Simulation summary

Within LDA, HfTiSn2S8 (space group P3m1) is found to have a hole mass (harmonic mean over directions) of 1.146 m_e.